Calculated properties

compound	symmetry	case	theory	remark	result
HfZrO4	Pc	W on Hf's site next to interstitial H, net spin 2 μB at charge +1 and 1 μB at charge 0, in a metastable form at charge 0	DD-r2SCAN	a lower electronic state was found; such values missed their lab check	Franck–Condon shift d_FC in charge state +1, from the geometry of charge state 0 1.38 eV; mean number of phonons emitted (Huang–Rhys factor) on relaxing in charge state +1 from the charge 0 geometry 41; effective phonon energy at charge +1, +1/0 configuration coordinate 29 meV; Franck–Condon shift d_FC in charge state 0, from the geometry of charge state +1 0.90 eV; mean number of phonons emitted (Huang–Rhys factor) on relaxing in charge state 0 from the charge +1 geometry 32; effective phonon energy at charge 0, +1/0 configuration coordinate 22 meV
wurtzite GaN	P63mc	interstitial Ta, net spin 0 μB at charge +5 and 1 μB at charge +4	HSE06 hybrid DFT	the same atoms are lower as another defect; an unsure charge correction; such values missed their lab check	Franck–Condon shift d_FC in charge state +5, from the geometry of charge state +4 0.71 eV; mean number of phonons emitted (Huang–Rhys factor) on relaxing in charge state +5 from the charge +4 geometry 23; effective phonon energy at charge +5, +5/+4 configuration coordinate 26 meV; Franck–Condon shift d_FC in charge state +4, from the geometry of charge state +5 0.78 eV; mean number of phonons emitted (Huang–Rhys factor) on relaxing in charge state +4 from the charge +5 geometry 25; effective phonon energy at charge +4, +5/+4 configuration coordinate 27 meV
C	Fd-3m	W on C's site, net spin 1 μB at charge -1 and 0 μB at charge -2, in a metastable form at charge -1	DD-r2SCAN	such values missed their lab check	Franck–Condon shift d_FC in charge state -1, from the geometry of charge state -2 0.34 eV; mean number of phonons emitted (Huang–Rhys factor) on relaxing in charge state -1 from the charge -2 geometry 10; effective phonon energy at charge -1, -1/-2 configuration coordinate 33 meV; Franck–Condon shift d_FC in charge state -2, from the geometry of charge state -1 0.40 eV; mean number of phonons emitted (Huang–Rhys factor) on relaxing in charge state -2 from the charge -1 geometry 12; effective phonon energy at charge -2, -1/-2 configuration coordinate 35 meV
wurtzite aluminium nitride	-	Sr_Al center, net spin moment: 3 μB for charge +2, 2 μB for charge +1, metastable defect configuration for charge +1	r2SCAN meta-GGA	the spin is unsure; one charge would lose its carrier to a band; such values missed their lab check	Franck–Condon shift d_FC in charge state +2, from the geometry of charge state +1 0.44 eV; mean number of phonons emitted (Huang–Rhys factor) on relaxing in charge state +2 from the charge +1 geometry 9.7; effective phonon energy at charge +2, +2/+1 configuration coordinate 31 meV; Franck–Condon shift d_FC in charge state +1, from the geometry of charge state +2 0.40 eV; mean number of phonons emitted (Huang–Rhys factor) on relaxing in charge state +1 from the charge +2 geometry 8.1; effective phonon energy at charge +1, +2/+1 configuration coordinate 32 meV